Simulation summary

monoclinic hafnium oxide(001), slab thickness = 10.3 Å | AM05 (remark: doubtful: it includes the strain energy of another functional's geometry) | surface energy: 1.59 J/m²
Si2CN4(100) [Aea2, no. 41], slab thickness = 5.5 Å | PET-MAD-S 1.6+D3(BJ) (machine-learned potential) | surface energy: 1.53 J/m²